When Co4GeSi3 (space group Amm2) is calculated with AM05, the net spin moment is 0.16 μB per atom.